| Crystal | Symmetry | System | Theory | Remark | Result |
|---|---|---|---|---|---|
| antipolar orthorhombic Pbca HfO2 with a tin cation fraction of 6.25% | - | clamped to the polar phase's (001) plane at -2% biaxial strain, in its own lowest orientation, one quasi-random Hf30Sn2O64 cell | DFT (PBEsol) | not checked against measurements | calculated band gap (counting any defect levels) 3.8 eV |
| Ta3N5 | Cmcm | Mn on Ta's site, on the 8f site with 6 N neighbours at a mean 2.09 Å, with the pure elements as reservoirs | rev-vdW-DF2 with HSE06 band edges | a lower state may be missing; not checked against measurements | midgap formation energy 3.60 eV; preferred defect charge q with the electron chemical potential at mid-gap -1 e |
| Mo(110)-(2×1) with 0.5 ML of O in threefold hollow sites | - | surface Mo atom (bonded to 2 O and 10 Mo, and to O of the adsorbate; 1.1 Å below the adsorbate-free surface's top heavy atom) beside reacted dicobalt hexacarbonyl tert-butylacetylene (rearranged), coverage 0.55 per nm² | r2SCAN on r2SCAN+rVV10 geometries | other products may be lower | Bader charge on Mo in the ground state 0.79 e; Bader atomic charge q(Mo) in the core-hole final state, hole charge counted 0.32 e |
| single interstitial Ga atom in a-Ta75Si25 | - | relaxed from the largest voids, mean over sites | r2SCAN meta-GGA | this method missed its lab check; a learned potential made the glass; some hops don't start from their lowest state; some hops end in hardly any well; single hops understate the barrier to diffusion | minimum single-hop barrier 0.80 eV; E_sol at the saddle point of the easiest hop, referenced to bulk Ga 1.69 eV |
| amorphous In2O3 | - | In atom (bonded to 6 O; 3.96 Å from the defect) at interstitial H (charge +1; as a hydroxyl; nearest metals In at 2.6 Å, In at 2.7 Å, In at 3.1 Å, In at 3.3 Å and In at 3.4 Å) | r2SCAN meta-GGA | such values missed their lab check, which had only other elements; a learned potential made the glass; includes a lasting rearrangement of the glass | ¹¹⁵In NMR quadrupolar coupling parameter C_Q -183 MHz; asymmetry η_Q of the quadrupole coupling tensor 0.77 |
| orthorhombic Si2CN4 | Aea2 | W_C | HSE06 hybrid DFT | a further charge may be stable | highest thermodynamically stable charge state 2 e |
| am-InGaZnO4 | - | Ga atom (neighbours O at 1.81, 1.88, 1.90 and 2.16 Å; nearest metal Zn at 2.98 Å; 2.13 Å from the defect) at an O vacancy with one H 3.5 Å away (charge 0; as H on metal; the missing O was bonded to 1 In, 1 Ga and 2 Zn; the metals nearest to the vacant site are Zn at 1.6 Å, Ga at 2.1 Å, Zn at 2.2 Å, Zn at 2.2 Å and Zn at 3.6 Å) | r2SCAN meta-GGA | a learned potential made the glass; this form is never the stable one in HSE06 | s-orbital spin population in the atom's PAW sphere 0.012 electrons; atomic p spin population (PAW sphere) 0.042 electrons; d spin density integrated over the atom's PAW sphere 0.014 electrons |
| wurtzite GaN | P63mc | interstitial Al, charge +1, no free-carrier scattering, 1e20 defects/cm³, averaged over directions | HSE06 (partly with r2SCAN force constants) + T-matrix and Boltzmann transport | the same calculation in r2SCAN missed its lab check on dopants that give free carriers; the defect's scattering is probably a little low; rough, as an atom is too loosely held to be harmonic | κ_ph at 300 K for a 20 nm phonon-boundary scattering length 14.7 W/mK; κ_ph at 300 K for a 100 nm phonon-boundary scattering length 29.7 W/mK; κ_ph at 300 K for a 1000 nm phonon-boundary scattering length 50.3 W/mK |
| amorphous Ga2O3 | - | O atom (bonded to 3 Ga; 2.23 Å from the defect) at interstitial H (charge -1; as H on metal; nearest metals Ga at 1.5 Å, Ga at 2.6 Å, Ga at 2.6 Å, Ga at 2.7 Å and Ga at 3.4 Å) | r2SCAN meta-GGA | not checked against measurements; a learned potential made the glass; usually not the lowest form at this charge; without the cell's charged background, about 0.2 eV higher per unit of positive charge; with the core hole its sign may differ | initial-state O 1s core-level binding energy shift relative to the O average in the defect-free film -0.43 eV; initial-state ΔBE(O 1s) vs. the same atom without the defect -0.14 eV |
| H diffusion along the Σ7 (21-30)[0001] symmetric tilt grain boundary in hcp Ru | - | - | DFT (PBEsol) | the same calculation in r2SCAN missed its lab check | barrier to interstitial diffusion of H along [0001] 0.20 eV; barrier to interstitial diffusion of H along [4-510] 1.07 eV |
| pristine (0001) facet of α-phase Al2O3 | - | C atom (bonded to H and C, and to O of the surface) of intact adsorbed C2H2, coverage 0.73 per nm² | r2SCAN ΔSCF on r2SCAN+rVV10 geometries | - | BE(C 1s) relative to E_vac of the surface prior to adsorption (single-line experimental calibration) 290.61 eV |
| isolated Co atom adsorbed on Ir(111) covered by two pseudomorphic Rh overlayers | - | - | DFT (PBEsol) | not checked against measurements; the added element's arrangement is assumed | E_a for hopping along the fast-diffusion direction 0.288 eV |